Computed values

r2SCAN gives ScZr3N4(100) surface (space group Pm-3m, cubic) a surface energy of 1.54 J/m². r2SCAN predicts that In8Sn2O15(201) surface (space group C2/c, monoclinic) has a surface energy of 0.55 J/m². r2SCAN gives NbTc2Ge(331) surface (space group Fm-3m, cubic) a surface energy of 2.50 J/m². r2SCAN gives the (10-10) surface of Ba3Ti3O6(BO3)2 (space group P31m) a surface energy of 1.00 J/m². r2SCAN gives SmAcBe2O5(10-2) surface (space group P21/c, monoclinic) a surface energy of 1.16 J/m². r2SCAN predicts that Li2CN2(100) surface (space group I4/mmm, tetragonal) has a surface energy of 0.42 J/m². r2SCAN predicts that Pt6Si5(10-1) surface (space group P21/m, monoclinic) has a surface energy of 1.67 J/m². r2SCAN gives orthorhombic perovskite SrZrO3(100) surface (space group Pnma, orthorhombic) a surface energy of 1.33 J/m². r2SCAN predicts that TiW(010) surface (space group Cmmm, orthorhombic) has a surface energy of 2.59 J/m². r2SCAN predicts that Rb3Zn4As4Br(103) surface (space group P4/mmm, tetragonal) has a surface energy of 0.37 J/m². r2SCAN+rVV10 predicts that the (01-12) surface of Y4Rh3PtBiTe3 (space group R3m) (remark: may be polar) has a surface energy of 1.22 J/m². r2SCAN+U predicts that NaCuO2(010) surface (space group Cmcm, orthorhombic) has a surface energy of 0.45 J/m². r2SCAN+rVV10 predicts that Hg2GeSe4(100) surface (space group I-4, tetragonal) has a surface energy of 0.56 J/m². r2SCAN gives TiSi39C40(100) surface (space group Cm, monoclinic) (remark: may be polar) a surface energy of 3.28 J/m². r2SCAN+rVV10 predicts that Sr4Ga8Ge15(10-14) surface (space group R3, rhombohedral) (remark: perhaps lowered by a distortion) has a surface energy of 0.98 J/m². r2SCAN gives CoBO3(031) surface (space group Ama2, orthorhombic) a surface energy of 0.91 J/m². r2SCAN+rVV10 predicts that the (021) surface of Cs3AsTe3 (space group C2/c) has a surface energy of 0.30 J/m². r2SCAN+rVV10 predicts that the (110) surface of InSb3O6 (space group I-42m) (remark: perhaps lowered by a distortion) has a surface energy of 0.76 J/m². r2SCAN gives BaAgTiTaO6(100) surface (space group F-43m, cubic) a surface energy of 1.02 J/m². PBEsol predicts that Mg3Pd6Sn(115) surface (space group P4/mmm, tetragonal) has a surface energy of 1.31 J/m². r2SCAN+rVV10 predicts that BiInS2(10-14) surface (space group R-3m, rhombohedral) (remark: perhaps lowered by a distortion) has a surface energy of 0.25 J/m². LDA predicts that Ba3P(001) surface (space group C2/m, monoclinic) has a surface energy of 0.28 J/m². r2SCAN+rVV10 predicts that BaNbVO6(103) surface (space group Pmc21, orthorhombic) has a surface energy of 0.87 J/m². r2SCAN gives ZnSnS2(11-20) surface (space group P63mc, hexagonal) a surface energy of 0.39 J/m².